With r2SCAN meta-GGA, we obtain for a Zn atom (with a share of the trapped electrons; neighbours O at 1.93, 2.05 and 2.20 Å; nearest metal Ga at 2.39 Å; 4.01 Å from the defect) at interstitial H (charge -1; as a hydroxyl; nearest metals Ga at 2.4 Å, Zn at 2.5 Å, Zn at 2.6 Å, In at 2.7 Å and In at 2.8 Å) in a-InGaZnO4 model prepared by cooling at 3 K/ps (remark: not checked against measurements; a learned potential made the glass; metals trap two of the electrons, and in HSE06 such forms are almost never as stable as charge +1; includes a lasting rearrangement of the glass; without the cell's charged background, about 0.2 eV higher per unit of positive charge; with the core hole its sign may differ) an initial-state Zn 1s binding-energy shift (relative to its element's mean in the defect-free film) of 0.74 eV and an initial-state Zn 1s binding-energy shift (relative to the same atom without the defect) of 0.75 eV.

With r2SCAN meta-GGA, we obtain for a Zn atom (bonded to 3 O; to 4 O without the defect; 1.74 Å from the defect) at an O vacancy (charge 0; the missing O was bonded to 1 In, 1 Ga and 2 Zn; nearest metals Ga at 1.7 Å, Zn at 1.7 Å, In at 1.8 Å, Zn at 2.3 Å and In at 3.4 Å) in a-In–Ga–Zn–O with cation ratio In:Ga:Zn = 1:1:2 (remark: not checked against measurements; a learned potential made the glass; with the core hole its sign may differ) an initial-state Zn 1s binding-energy shift (relative to its element's mean in the defect-free film) of 0.63 eV and an initial-state Zn 1s binding-energy shift (relative to the same atom without the defect) of 0.64 eV.

With r2SCAN meta-GGA, we obtain for a Zn atom (bonded to 4 O; 3.45 Å from the defect) at interstitial H (charge -1; as a hydroxyl; nearest metals Zn at 2.3 Å, Zn at 2.3 Å, Zn at 2.4 Å, Zn at 2.5 Å and Zn at 2.7 Å) in a-In-Zn-O (cation ratio In:Zn = 1:3) (remark: not checked against measurements; a learned potential made the glass; it may ionize in a larger cell; metals trap two of the electrons, and in HSE06 such forms are almost never as stable as charge +1; includes a lasting rearrangement of the glass; without the cell's charged background, about 0.2 eV higher per unit of positive charge; with the core hole its sign may differ) an initial-state Zn 1s binding-energy shift (relative to its element's mean in the defect-free film) of 0.15 eV and an initial-state Zn 1s binding-energy shift (relative to the same atom without the defect) of -0.16 eV.

Calculations on a Zn atom (bonded to 4 O; 3.71 Å from the defect) at interstitial H (charge -1; as a hydroxyl; nearest metals Ga at 2.3 Å, Ga at 2.5 Å, Ga at 2.6 Å, Zn at 3.1 Å and Zn at 3.1 Å) in a-Ga-Zn-O (cation ratio Ga:Zn = 1:2) with r2SCAN meta-GGA (remark: not checked against measurements; a learned potential made the glass; metals trap two of the electrons, and in HSE06 such forms are almost never as stable as charge +1; without the cell's charged background, about 0.2 eV higher per unit of positive charge; with the core hole its sign may differ) yield an initial-state Zn 1s binding-energy shift (relative to its element's mean in the defect-free film) of -0.01 eV and an initial-state Zn 1s binding-energy shift (relative to the same atom without the defect) of -0.12 eV.

With r2SCAN meta-GGA, we obtain for a Zn atom (bonded to 4 O; 2.62 Å from the defect) at an O vacancy (charge +2; the missing O was bonded to 1 Ga and 3 Zn; nearest metals Ga at 2.5 Å, Zn at 2.6 Å, Zn at 2.7 Å, Zn at 2.8 Å and Ga at 3.6 Å) in amorphous Ga-Zn oxide (Ga:Zn = 1:1) (remark: not checked against measurements; a learned potential made the glass; includes a lasting rearrangement of the glass; without the cell's charged background, about 0.2 eV higher per unit of positive charge; with the core hole its sign may differ) an initial-state Zn 1s binding-energy shift (relative to its element's mean in the defect-free film) of 0.44 eV and an initial-state Zn 1s binding-energy shift (relative to the same atom without the defect) of 0.60 eV.

Calculations on a Zn atom (bonded to 4 O; 3.82 Å from the defect) at an O vacancy holding one H (charge -1; as H on metal; the missing O was bonded to 1 Ga and 3 Zn; nearest metals Zn at 1.4 Å, Zn at 1.4 Å, Zn at 1.6 Å, Zn at 3.4 Å and Zn at 3.4 Å) in amorphous In-Ga-Zn oxide (In:Ga:Zn = 1:3:6) with r2SCAN meta-GGA (remark: not checked against measurements; a learned potential made the glass; metals trap two of the electrons, and in HSE06 such forms are almost never as stable as charge +1; without the cell's charged background, about 0.2 eV higher per unit of positive charge; with the core hole its sign may differ) yield an initial-state Zn 1s binding-energy shift (relative to its element's mean in the defect-free film) of -0.08 eV and an initial-state Zn 1s binding-energy shift (relative to the same atom without the defect) of -0.01 eV.

Calculations on a Zn atom (bonded to 4 O; 3.44 Å from the defect) at an O vacancy holding one H (charge -1; as H on metal; the missing O was bonded to 1 Ga and 2 Zn; nearest metals Zn at 1.6 Å, Ga at 1.6 Å, Zn at 2.2 Å, Zn at 2.6 Å and In at 3.3 Å) in a-In–Ga–Zn–O with cation ratio In:Ga:Zn = 2:1:1 with r2SCAN meta-GGA (remark: not checked against measurements; a learned potential made the glass; the structure isn't a minimum in HSE06; it may ionize in a larger cell; metals trap two of the electrons, and in HSE06 such forms are almost never as stable as charge +1; without the cell's charged background, about 0.2 eV higher per unit of positive charge; with the core hole its sign may differ) yield an initial-state Zn 1s binding-energy shift (relative to its element's mean in the defect-free film) of -0.33 eV and an initial-state Zn 1s binding-energy shift (relative to the same atom without the defect) of 0.03 eV.

Calculations on a Zn atom (bonded to 4 O; 2.60 Å from the defect) at interstitial H (charge -1; as a hydroxyl; nearest metals Zn at 2.6 Å, In at 2.7 Å, In at 2.8 Å, Zn at 2.9 Å and In at 3.1 Å) in a-In-Zn-O (cation ratio In:Zn = 2:1) with r2SCAN meta-GGA (remark: not checked against measurements; a learned potential made the glass; it may ionize in a larger cell; metals trap two of the electrons, and in HSE06 such forms are almost never as stable as charge +1; without the cell's charged background, about 0.2 eV higher per unit of positive charge; with the core hole its sign may differ) yield an initial-state Zn 1s binding-energy shift (relative to its element's mean in the defect-free film) of 0.40 eV and an initial-state Zn 1s binding-energy shift (relative to the same atom without the defect) of 0.23 eV.

With r2SCAN meta-GGA, we obtain for a Zn atom (bonded to 4 O; 3.16 Å from the defect) at interstitial H (charge -1; as a hydroxyl; nearest metals Zn at 2.4 Å, In at 2.7 Å, In at 2.8 Å, Ga at 2.8 Å and Ga at 3.0 Å) in amorphous In-Ga-Zn oxide (In:Ga:Zn = 1:3:2) (remark: not checked against measurements; a learned potential made the glass; it may ionize in a larger cell; metals trap two of the electrons, and in HSE06 such forms are almost never as stable as charge +1; without the cell's charged background, about 0.2 eV higher per unit of positive charge; with the core hole its sign may differ) an initial-state Zn 1s binding-energy shift (relative to its element's mean in the defect-free film) of -0.04 eV and an initial-state Zn 1s binding-energy shift (relative to the same atom without the defect) of -0.04 eV.

Calculations on a Zn atom (bonded to 3 O; 3.36 Å from the defect) at interstitial H (charge +1; as a hydroxyl; nearest metals Zn at 2.3 Å, Zn at 2.4 Å, Zn at 2.5 Å, Zn at 2.7 Å and Zn at 2.7 Å) in a-Ga-Zn-O (cation ratio Ga:Zn = 1:5) with r2SCAN meta-GGA (remark: not checked against measurements; a learned potential made the glass; includes a lasting rearrangement of the glass; without the cell's charged background, about 0.2 eV higher per unit of positive charge; with the core hole its sign may differ) yield an initial-state Zn 1s binding-energy shift (relative to its element's mean in the defect-free film) of 0.58 eV and an initial-state Zn 1s binding-energy shift (relative to the same atom without the defect) of -0.07 eV.

With r2SCAN meta-GGA, we obtain for a Zn atom (bonded to 3 O and 1 H; to 5 O without the defect; 1.76 Å from the defect) at an O vacancy holding one H (charge +1; as H on metal; the missing O was bonded to 1 In and 3 Zn; nearest metals Zn at 1.9 Å, Zn at 2.0 Å, Zn at 2.1 Å, Zn at 2.7 Å and In at 3.0 Å) in amorphous In-Zn oxide (In:Zn = 1:1) (remark: not checked against measurements; a learned potential made the glass; includes a lasting rearrangement of the glass; without the cell's charged background, about 0.2 eV higher per unit of positive charge; with the core hole its sign may differ) an initial-state Zn 1s binding-energy shift (relative to its element's mean in the defect-free film) of 0.63 eV and an initial-state Zn 1s binding-energy shift (relative to the same atom without the defect) of 0.51 eV.

Calculations on a Zn atom (bonded to 4 O; 3.39 Å from the defect) at interstitial H (charge +1; as a hydroxyl; nearest metals In at 2.6 Å, In at 2.7 Å, Zn at 2.7 Å, Zn at 2.8 Å and Zn at 3.0 Å) in a-In–Ga–Zn–O with cation ratio In:Ga:Zn = 2:1:2 with r2SCAN meta-GGA (remark: not checked against measurements; a learned potential made the glass; without the cell's charged background, about 0.2 eV higher per unit of positive charge; with the core hole its sign may differ) yield an initial-state Zn 1s binding-energy shift (relative to its element's mean in the defect-free film) of 0.15 eV and an initial-state Zn 1s binding-energy shift (relative to the same atom without the defect) of 0.08 eV.

Calculations on a Zn atom (with a share of the trapped electrons; neighbours O at 1.92 and 1.97 Å; nearest metal Zn at 2.39 Å; 1.49 Å from the defect) at an O vacancy (charge 0; the missing O was bonded to 4 Zn; nearest metals Zn at 1.5 Å, Zn at 1.8 Å, Zn at 1.9 Å, Zn at 2.8 Å and Zn at 3.3 Å) in a-In–Ga–Zn–O with cation ratio In:Ga:Zn = 1:1:4 with r2SCAN meta-GGA (remark: not checked against measurements; a learned potential made the glass; with the core hole its sign may differ) yield an initial-state Zn 1s binding-energy shift (relative to its element's mean in the defect-free film) of 1.39 eV and an initial-state Zn 1s binding-energy shift (relative to the same atom without the defect) of 1.29 eV.

Calculations on a Zn atom (bonded to 4 O; 3.74 Å from the defect) at interstitial H (charge -1; as a hydroxyl; nearest metals In at 2.4 Å, In at 2.7 Å, In at 2.7 Å, In at 2.7 Å and In at 2.8 Å) in a-In-Zn-O (cation ratio In:Zn = 5:1) with r2SCAN meta-GGA (remark: not checked against measurements; a learned potential made the glass; it may ionize in a larger cell; metals trap two of the electrons, and in HSE06 such forms are almost never as stable as charge +1; without the cell's charged background, about 0.2 eV higher per unit of positive charge; with the core hole its sign may differ) yield an initial-state Zn 1s binding-energy shift (relative to its element's mean in the defect-free film) of 0.03 eV and an initial-state Zn 1s binding-energy shift (relative to the same atom without the defect) of 0.37 eV.

With r2SCAN meta-GGA, we obtain for a Zn atom (bonded to 4 O; 3.64 Å from the defect) at an O vacancy holding one H (charge +1; as H on metal; the missing O was bonded to 3 In and 1 Zn; nearest metals Zn at 1.8 Å, In at 2.1 Å, In at 2.5 Å, In at 2.6 Å and Zn at 3.6 Å) in a-In–Ga–Zn–O with cation ratio In:Ga:Zn = 3:1:2 (remark: not checked against measurements; a learned potential made the glass; without the cell's charged background, about 0.2 eV higher per unit of positive charge; with the core hole its sign may differ) an initial-state Zn 1s binding-energy shift (relative to its element's mean in the defect-free film) of 0.00 eV and an initial-state Zn 1s binding-energy shift (relative to the same atom without the defect) of -0.05 eV.

With r2SCAN meta-GGA, we obtain for a Zn atom (bonded to 4 O; to 5 O without the defect; 2.24 Å from the defect) at an O vacancy (charge 0; the missing O was bonded to 2 In and 1 Zn; nearest metals In at 1.4 Å, In at 2.1 Å, Zn at 2.2 Å, In at 3.2 Å and Zn at 3.3 Å) in amorphous In-Ga-Zn oxide (In:Ga:Zn = 5:1:3) (remark: not checked against measurements; a learned potential made the glass; with the core hole its sign may differ) an initial-state Zn 1s binding-energy shift (relative to its element's mean in the defect-free film) of 0.38 eV and an initial-state Zn 1s binding-energy shift (relative to the same atom without the defect) of 0.57 eV.